Computed values

crystal & symmetry & theory & remark & result \\
\hline
LuScNi2 & Pmmn & r2SCAN & - & density 8.08 g/cc; formation energy ΔE$_{cp}$ relative to the most competing phases 23 meV/atom; cohesion energy 4.85 eV/atom; DOS at E$_F$ 0.65 per eV per atom \\
thallium(III) oxyfluoride (TlOF) & Pmn2$_1$, orthorhombic & HSE06 & - & total magnetic moment per atom 0.00 Bohr magnetons per atom \\
Cu$_3$O$_5$Sr$_2$ & Cmmm, orthorhombic & r2SCAN & - & density 5.63 g/cc; formation energy ΔE$_{cp}$ relative to the most competing phases 7 meV/atom; cohesion energy 4.65 eV/atom \\
Hf$_2$HgO$_6$Sr & Imm2, orthorhombic & r2SCAN+rVV10 & - & volume 13.2 Å³/atom \\
B$_4$TcV$_3$ & Pmm2, orthorhombic & r2SCAN & - & density 6.67 g/cc; formation energy ΔE$_{cp}$ relative to the most competing phases -6 meV/atom; cohesion energy 6.43 eV/atom; DOS at E$_F$ 0.44 per eV per atom \\
SmHg2 & P6/mmm & r2SCAN & - & volume 24.6 Å³/atom \\
AsFeGeIr & P2$_1$/m, monoclinic & r2SCAN & - & volume 14.8 Å³/atom \\
double perovskite LiNd$_2$O$_6$Os & - & r2SCAN & - & density 7.95 g/cc; formation energy ΔE$_{cp}$ relative to the most competing phases -41 meV/atom \\
Cr$_3$O$_6$Rb$_2$ & P$\bar{3}$1m, trigonal & PBE+U & the magnetic order is undecided & maximum local magnetic moment 2.38 μB; volume magnetization μ$_{0M}$ 0.60 T; abs(P(E$_F$)) 100 %; energy of the lowest non-ferromagnetic order relative to the ferromagnetic state 0.0 meV per magnetic atom \\
Li2MgPb & F-43m & r2SCAN & - & heat of formation -0.34 eV/atom \\
CsKFe2O4 & C2221 & r2SCAN & - & total magnetic moment per atom 0.00 Bohr magnetons per atom \\
FeTi2VO7 & Cc & r2SCAN+U & - & maximum local magnetic moment 3.38 μB; volume magnetization μ$_{0M}$ 0.00 T; energy of the lowest non-ferromagnetic order relative to the ferromagnetic state -10 meV per magnetic atom \\